| compound | case | functional | remark | d_avg of the bonds involved in the stretching mode [Å] | Cartesian interatomic force constant along the bond [eV/Å²] | contribution of the assigned motion to the band [%] |
|---|---|---|---|---|---|---|
| (101)-oriented alpha-cristobalite SiO2 with 4.9 Q3 Si-OH surface sites per nm² | band of the antisymmetric Si-O stretch of O bonded to La and two Si (one mode per cell) at the reacting site after the step La-O-H* + Hf(NMe2)4 → La-O-Hf(NMe2)3* + HNMe2 (earlier: LaCp3 binds at O-H and loses Cp as CpH, then H2O replaces the grafted group's Cp with OH, releasing CpH (twice)), 1.6 nm² per periodic cell | r2SCAN+rVV10 | other bonds also changed, which the equation doesn't show; the product may have lower forms | 1.634 | 23.0 | 62 |